First-principles data

- non-crystalline HfO₂ with 6.7 surface OH groups per square nanometer, HfCl4 adsorbed on a full inhibitor layer of acetylacetone (enol) (bound by Hacac + OH* → C5H7O2* + H2O; 3.3 per nm²), less one molecule per cell,, 1.19 nm² cell: r2SCAN+rVV10 (remark: one patch of a glass that a learned potential made) nearest-neighbour distance from the molecule's Cl to surface Hf 2.77 Å, nearest-neighbour distance from the molecule's Hf to surface O 2.24 Å, shortest hafnium–oxygen distance, from the molecule to an inhibitor 2.15 Å, Hf height of the precursor above the pristine layer's top heavy atom -1.8 Å, adsorbate net charge from Bader analysis -0.13 e